At the r²SCAN level, W substituting for Ag in B11 TiAg (P4/nmm) (1 in 16) shows a substitution energy of 2.36 eV.

According to r²SCAN, P at the S position (P_S) (3-fold site) in orthorhombic TlCuHfS₃ (Cmcm, No. 63) (1-in-18 replacement) has a substitution energy of 2.27 eV.

According to LDA, Ca at the Mo position (Ca_Mo) in monoclinic BaMoO₄ (C2/c, No. 15) (1-in-4 replacement) (remark: doubtful: it includes the strain energy of another functional's geometry) has a substitution energy of 8.57 eV.

According to PBEsol, Ge at the O position (Ge_O) (2-fold site) in benitoite-type BaSi₄O₉ (1-in-18 replacement) (remark: doubtful: two programs disagree under PBEsol) has a substitution energy of 8.62 eV.